amorphous InGaZnO_x (In/Ga/Zn molar ratio 3/1/1), O atom (bonded to 3 In and 1 Zn at 2.11 to 2.23 Å), defect-free, quenched sample 4 | LAK on r2SCAN geometries (remark: such values missed their lab check; a learned potential made the glass) | C_Q (e²qQ/h) of ¹⁷O 2.30 MHz
clean Si(001)-2×1, band of the Si-H stretch of SiH bonded to three Si (one mode per cell) at the reacting site after the step SiH3CH3(g) → SiH2CH3* + H* (at neighbouring atoms of two dimers in one row (bare Si and bare Ge)), 2.4 nm² cell | GGA-PBEsol (remark: the product may have lower forms) | harmonic vibrational wavenumber ν̃ 2077 1/cm
wurtzite AlN (P63mc, hexagonal), N–B defect pair (N_i–B_Al), charge +3, atom: B with 3 N at 1.45 to 1.48 Å, part of the defect | PBEsol ΔSCF on r2SCAN geometries (remark: such values missed their lab check, which had only other elements) | B 1s core-level binding energy shift relative to substitutional B on the Al site in charge state 0 1.47 eV
CTi (Fm-3m, cubic), silicon atoms randomly occupying titanium lattice sites, 12.0 per 100 lattice sites, or 24% of the Ti sites | LDA on PBEsol geometries | g(E_F), electronic density of states per atom at the Fermi level 0.17 states/(eV atom)
substitutional defect Au_Pt in an unsupported 1T-PtSe2 sheet one monolayer thick | r2SCAN+rVV10 + spin-orbit coupling (remark: such values missed their lab check) | ε(0/+) − E_v 0.20 eV | E_c − ε(0/+) 1.19 eV | position of the +1/0 defect transition level relative to E_vac -5.55 eV | ε(-/0) − E_v 1.08 eV | E_c − ε(-/0) 0.31 eV | position of the 0/-1 defect transition level relative to E_vac -4.67 eV
bare Ru(0001), reaction [C5H7O2]* + Ru(dmbd)(CO)3 → [C5H7O2]Ru(dmbd)(CO)2* + CO (Ru(dmbd)(CO)3 = tricarbonyl(2,3-dimethylbutadiene)ruthenium) at a full inhibitor layer of acetylacetone (enol) (bound by Hacac → C5H7O2* + ½ H2; 2.5 per nm²), less one molecule per cell,, 1.57 nm² cell, gas at 10 Pa | transition-state theory on optB88-vdW//r2SCAN+rVV10 (remark: not checked against measurements; from a constrained structure, not a true saddle; the products lie above the transition state; the top may be a constrained point on the way into the layer; with estimated vibrations) | log10 of the rate constant from the adsorbed state in s⁻¹ at 250 °C 8.5
polar o-phase (Pca21) HfO2 (111) film with 8 layers of metal ions and vacuum on both sides, polar axis c, with 1 × (OH⁻ added on the positive face and H⁺ added on the negative face) per 45 Å² cell | one-shot HSE06 on r2SCAN+rVV10 orbitals and geometries (remark: not checked against measurements; sensitive to the arrangement of H) | ΔIP vs. bare film (bulk VBM reference, mean of both surfaces) -0.63 eV
H at an interstitial site in amorphous In-Ga-Zn oxide (In:Ga:Zn = 1:4:1 at. ratio), charge +1, as a hydroxyl whose O is bonded to Ga at 1.97 Å, Ga at 1.97 Å, with the next O 1.86 Å from H | r2SCAN meta-GGA (remark: a learned potential made the glass; this method's wavenumbers just missed their lab check) | harmonic O–H bond-stretching wavenumber 3395 1/cm | d_O-H 0.983 Å | net Bader charge of H 0.62 e